{"compound": "tungsten", "space_group": "No. 229", "system": "step edge parallel to [01-1] (vicinal tilt toward (111)) between (211) terraces, 12-fold coordinated W atom (neighbors within 3.28 Å) on the stepped (433) surface with 6.4 Å wide terraces and unreconstructed single-layer steps", "method": "PBEsol", "displacement u_⊥ from the bulk lattice site (normal to the vicinal plane, positive outwards) [Å]": 0.01, "mean signed deviation of bond lengths from their bulk values [%]": -1.3, "centre of the occupied d band (ε_d − E_F) [eV]": -2.78}